[MS-PBEl] SrTaF7 [P21/m], (010) surface, 10.8 Å film (remark: doubtful: it includes the strain energy of another functional's geometry): surface energy = 0.17 J/m2
[r²SCAN+D3(BJ)] orthorhombic Ga₃Sr₂ [Cmcm], (0 0 1) surface plane, 8.6 Å film: electron work function = 3.06 eV
[MACE-MPA-0 (machine-learned potential)] hexagonal CoW [P6₃/mmc], Ir substituting for Co, 1 in 18: energy of substitution = -0.19 eV
[DFT-PBEsol] orthorhombic CdNaAs [Pnma], (0 1 0) surface plane, 8.9 Å film (remark: doubtful: the gap is so narrow that the bands may be crossed or inverted): calculated electronic band gap = 0.11 eV